According to HSE06 on r²SCAN geometries, an O atom (bonded to 2 In, 1 Ga and 1 Zn; 3.52 Å from the defect) at an O vacancy (charge +2; the missing O was bonded to 2 In and 1 Zn; nearest metals Zn at 2.0 Å, In at 2.1 Å, In at 2.3 Å, Zn at 2.7 Å and Zn at 3.1 Å) in amorphous InGaZnO₄ (remark: such values missed their lab check; a learned potential made the glass) has a C_Q(¹⁷O) of -2.84 MHz.